First-principles data

With DFT-r2SCAN, we obtain for Si_Sc at the Al₃Sc(111)//Ti(0001) CSL interface (minimum-energy site, one solute / 0.87 nm², 1:4 surface supercell match, θ = 0°, Ti strains -1.6% and -1.6%) (remark: an idealized interface, with no sites tried inside the Ti) a d_min(Si-Ti) at the Si solute of 2.66 angstrom, a d_min(Si-Al) at the Si solute of 2.83 angstrom and a Si solute Voronoi volume of 16.0 Å3.